* Pd-Ni compound PdNi<sub>3</sub> in P4/mmm, tetragonal, -3.6% uniaxial strain along [110], other dimensions held: revPBE D(E) averaged from about 0.2 eV below to about 0.2 eV above E<sub>F</sub> 1.682 states/eV per atom, spin polarization near E<sub>F</sub> -78.96 %, highest spin magnetic moment among all atomic sites 0.730 μB
* Co-Pt-Al compound CoPtAl<sub>2</sub> in P4/mmm, tetragonal, at 6 GPa: PBE D(E) averaged from about 0.2 eV below to about 0.2 eV above E<sub>F</sub> 0.352 states/eV per atom, avg. Fermi velocity v<sub>F</sub> 6.211 10⁵ m/s, spin polarization near E<sub>F</sub> 20.41 %, highest spin magnetic moment among all atomic sites 0.721 μB
* A15 trivanadium silicide in Pm-3n, cubic, -3% biaxial strain in the (111) plane, other dimensions held: AM05 D(E) averaged from about 0.2 eV below to about 0.2 eV above E<sub>F</sub> 1.367 states/eV per atom, strain energy 35.70 meV/atom, ⟨σ<sub>∥</sub>⟩ (tension positive) -16.30 GPa
* Ag-Tl compound AgTl<sub>4</sub> in Im-3m, cubic, at 2 GPa: PW91 (remark: doubtful) D(E) averaged from about 0.2 eV below to about 0.2 eV above E<sub>F</sub> 0.438 states/eV per atom
* TiSe in P63/mmc, -1.2% biaxial strain in the (0001) plane: r²SCAN+rVV10 D(E) averaged from about 0.2 eV below to about 0.2 eV above E<sub>F</sub> 0.540 states/eV per atom, strain energy 2.856 meV/atom, ⟨σ<sub>∥</sub>⟩ (tension positive) -2.328 GPa
* Sc-Ta-Cd compound Sc<sub>3</sub>Ta<sub>3</sub>Cd<sub>2</sub> in P-4m2, tetragonal, +1% biaxial strain in the (100) plane: PBE D(E) averaged from about 0.2 eV below to about 0.2 eV above E<sub>F</sub> 0.783 states/eV per atom, strain energy 1.568 meV/atom, ⟨σ<sub>∥</sub>⟩ (tension positive) 1.325 GPa
* Ge<sub>3</sub>SiC<sub>2</sub> in P3m1, trigonal, at 3 GPa: rVV10 D(E) averaged from about 0.2 eV below to about 0.2 eV above E<sub>F</sub> 0.313 states/eV per atom
* MnSbTe3 in C2/m: vdW-DF-C09 (remark: doubtful) D(E) averaged from about 0.2 eV below to about 0.2 eV above E<sub>F</sub> 0.337 states/eV per atom
* Fe3Al in Fm-3m: LDA D(E) averaged from about 0.2 eV below to about 0.2 eV above E<sub>F</sub> 0.877 states/eV per atom, avg. Fermi velocity v<sub>F</sub> 2.634 10⁵ m/s, spin polarization near E<sub>F</sub> -52.92 %, highest spin magnetic moment among all atomic sites 2.433 μB [expt.: ordered moment 2.2 μB (for Fe, Fe_I site with eight Fe neighbours, ordered compound)]
* Ni4Cd3Ge3 in P2/m, at 20 GPa: PBEsol D(E) averaged from about 0.2 eV below to about 0.2 eV above E<sub>F</sub> 0.308 states/eV per atom
* MgAl in P-6m2: LDA (remark: doubtful: the k-mesh, or the interpolation on it, may be too coarse) D(E) averaged from about 0.2 eV below to about 0.2 eV above E<sub>F</sub> 0.465 states/eV per atom, avg. Fermi velocity v<sub>F</sub> 11.25 10⁵ m/s
* Co-Al compound CoAl<sub>4</sub> in I4/m, tetragonal, +1.6% uniaxial strain along [001]: LDA D(E) averaged from about 0.2 eV below to about 0.2 eV above E<sub>F</sub> 0.475 states/eV per atom
* RhAsF in P3m1, trigonal, at 2 GPa: rev-vdW-DF2 D(E) averaged from about 0.2 eV below to about 0.2 eV above E<sub>F</sub> 0.821 states/eV per atom, avg. Fermi velocity v<sub>F</sub> 2.465 10⁵ m/s
* CdFePBr, sheet: PBE (remark: not the ground state) D(E) averaged from about 0.2 eV below to about 0.2 eV above E<sub>F</sub> 0.409 states/eV per atom, spin polarization near E<sub>F</sub> -51.27 %, highest spin magnetic moment among all atomic sites 2.648 μB
* Ge, sheet: PBEsol D(E) averaged from about 0.2 eV below to about 0.2 eV above E<sub>F</sub> 0.114 states/eV per atom
* BeNi in Pm-3m: PBE D(E) averaged from about 0.2 eV below to about 0.2 eV above E<sub>F</sub> 0.484 states/eV per atom, avg. Fermi velocity v<sub>F</sub> 4.246 10⁵ m/s, isotropically averaged Drude plasma energy 6.444 eV, orientation-averaged ρλ product 6.779 10⁻¹⁶ Ω m²
* Pt in Fm-3m: WC D(E) averaged from about 0.2 eV below to about 0.2 eV above E<sub>F</sub> 1.771 states/eV per atom, avg. Fermi velocity v<sub>F</sub> 4.342 10⁵ m/s
* copper zinc selenide (CuZnSe<sub>2</sub>) in Pmc2<sub>1</sub>, orthorhombic, on the lattice of CuZnS2: PBE D(E) averaged from about 0.2 eV below to about 0.2 eV above E<sub>F</sub> 0.513 states/eV per atom
* MgSnAs2 in R3m, +3% uniaxial strain along [0001], other dimensions held: LDA (remark: doubtful) D(E) averaged from about 0.2 eV below to about 0.2 eV above E<sub>F</sub> 0.120 states/eV per atom
* Th<sub>2</sub>AsPTe<sub>2</sub> in P-4m2, tetragonal: PBEsol+SOC D(E) averaged from about 0.2 eV below to about 0.2 eV above E<sub>F</sub> 0.281 states/eV per atom
* Cr3AuZn2 in P-3m1: PBEsol D(E) averaged from about 0.2 eV below to about 0.2 eV above E<sub>F</sub> 0.872 states/eV per atom, spin polarization near E<sub>F</sub> 28.57 %, highest spin magnetic moment among all atomic sites 3.010 μB
* Zr2CN in R-3m: PBEsol D(E) averaged from about 0.2 eV below to about 0.2 eV above E<sub>F</sub> 0.253 states/eV per atom, avg. Fermi velocity v<sub>F</sub> 8.163 10⁵ m/s
* SrSiN<sub>2</sub> in P-6m2, hexagonal: PBEsol D(E) averaged from about 0.2 eV below to about 0.2 eV above E<sub>F</sub> 0.504 states/eV per atom, avg. Fermi velocity v<sub>F</sub> 4.841 10⁵ m/s
* BaAu2 in P6/mmm: PBE+D3 (remark: doubtful) D(E) averaged from about 0.2 eV below to about 0.2 eV above E<sub>F</sub> 0.307 states/eV per atom
* In<sub>2</sub>Te<sub>2</sub>S, isolated sheet: r2SCAN D(E) averaged from about 0.2 eV below to about 0.2 eV above E<sub>F</sub> 0.321 states/eV per atom
* Ni-Al compound Ni<sub>3</sub>Al<sub>4</sub> in C2/m, monoclinic: LDA D(E) averaged from about 0.2 eV below to about 0.2 eV above E<sub>F</sub> 0.477 states/eV per atom
* rutile niobium dioxide: r2SCAN D(E) averaged from about 0.2 eV below to about 0.2 eV above E<sub>F</sub> 0.473 states/eV per atom
* antiperovskite Cr<sub>3</sub>GaN: LAK D(E) averaged from about 0.2 eV below to about 0.2 eV above E<sub>F</sub> 0.899 states/eV per atom
* hafnium zirconium titanium nitride (HfZrTiN<sub>3</sub>) in Imm2, orthorhombic, -1.6% uniaxial strain along [100]: r2SCAN D(E) averaged from about 0.2 eV below to about 0.2 eV above E<sub>F</sub> 0.386 states/eV per atom, strain energy 3.565 meV/atom, σ (uniaxial, tension positive) -6.479 GPa
* rock-salt zirconium carbide in Fm-3m, cubic, +3% uniaxial strain along [001]: RPBE D(E) averaged from about 0.2 eV below to about 0.2 eV above E<sub>F</sub> 0.155 states/eV per atom, avg. Fermi velocity v<sub>F</sub> 5.506 10⁵ m/s, strain energy 13.48 meV/atom, σ (uniaxial, tension positive) 10.54 GPa
* TiF in F-43m, at 10 GPa: PBE D(E) averaged from about 0.2 eV below to about 0.2 eV above E<sub>F</sub> 1.313 states/eV per atom, avg. Fermi velocity v<sub>F</sub> 2.254 10⁵ m/s
* In-Ag-Sn compound In<sub>2</sub>AgSn in P-3m1, trigonal, on the lattice of In2CuSn: PBE D(E) averaged from about 0.2 eV below to about 0.2 eV above E<sub>F</sub> 0.404 states/eV per atom